First-principles data

compound  space group  system  theory  remark  result
TaIrSi  No. 62  hafnium dopant on a tantalum site, with 25% hafnium  r2SCAN  -  density of states within about 0.4 eV of the Fermi level 0.368 states/eV per atom
Na2CdSnBr6  No. 146  -  r2SCAN  -  lattice constant a 7.327 Å; lattice constant c 19.87 Å
LaRhCuZn  No. 160  (11-20) surface, 8.5 Å thick film  PBEsol  -  surface energy 1.29 J/m²
Rb2LaNb2O7Cl  No. 123  nitrogen dopant on an oxygen site (6-fold site), with 7.14% nitrogen  r2SCAN  -  lattice constant a 3.886 Å; lattice constant c 15.15 Å; mean distance from the doped site to its 2 nearest neighbours 2.331 Å; change in volume per atom 0.503 %
ZnSiP2  No. 5  -  HSE06  -  volume 19.0 Å³ per atom
Fe2SN3  No. 6  -  PBEsol  -  density of states within about 0.4 eV of the Fermi level 0.552 states/eV per atom; spin polarisation near the Fermi level 4.60 %; shear modulus (Hill average) 165.5 GPa; Young's modulus (Hill average) 401.7 GPa; highest zone-centre vibration of the computed cell 949.8 cm⁻¹; largest spin moment on one atom 0.657 μB
HfZrS2Se2  No. 11  neutral zirconium antisite on the hafnium site, 24-atom cell, chemical potentials of the pure elements  r²SCAN+D3(BJ)  -  formation energy -0.02 eV
InGaAsSb  No. 17  (110) surface, 4.3 Å thick film  HSE12+SOC  doubtful: it includes the strain energy of another functional's geometry  surface energy 0.38 J/m²
Sr2Ag2Ge  No. 15  -  r2SCAN  -  volume 25.8 Å³ per atom
TaWSe4  No. 51  sheet, thickness of 2 layers  HISS  -  density of states within about 0.2 eV of the Fermi level 0.354 states/eV per atom
ordered Mg0.4Cd0.6S  No. 160  copper dopant on a magnesium site (site 1 of 2), 1 out of 8  PBEsol+D3(BJ)  -  net spin moment of the cell 0.975 μB; largest spin moment on one atom 0.339 μB
LaIr2B2C  No. 139  (100) surface, 5.8 Å thick film  PBEsol  -  theoretical band gap 0.00 eV